DFT results

Q: What does optB88-vdW give for trigonal HfSe8Sn3 [P-3m1, No. 164]?
A: The ΔH_mix relative to SnSe2 (P-3m1) and HfSe2 (P-3m1) is 43.25 meV/atom.